formula & theory & remark & log10 of the reverse rate coefficient in s⁻¹ per surface site at 300 °C, for unit coverages of the reacting species \\
\hline
reaction MoHCp(CO)* → MoCp(CO)* + H* on Mo(110) & harmonic transition-state theory on r²SCAN+rVV10//rev-vdW-DF2 & the same calculation in rev-vdW-DF2 missed its lab check on barriers; close to its periodic image, so may depend on the cell's size & 10.1 \\
the reaction HBr* + O* → OH* + Br* on Si-terminated hexagonal MoSi2(10-11) & harmonic transition-state theory on optB88-vdW//rev-vdW-DF2 & the same calculation in rev-vdW-DF2 missed its lab check on barriers; the surface itself rearranges & 1.8 \\